MACE-MPA-0 (machine-learned potential) gives intermetallic LuCoGa$_{5}$ (P4/mmm, #123) a volume of 16.9 A^3/atom.
r²SCAN predicts that Cu₃CeB (Pm-3m, cubic) (keeping the CeRh₃B lattice) (remark: doubtful) has a net magnetic moment μ of 0.29 μB per atom.
WC gives ordered HgTe$_{0.5}$S$_{0.5}$ (P4/mmm, #123) a calculated VBM–CBM gap of 0.00 eV.
PET-OMAD-S (machine-learned potential) gives Ga$_{3}$N$_{2}$As (I$\bar{4}$m2, #119) an incompressibility of 123 GPa.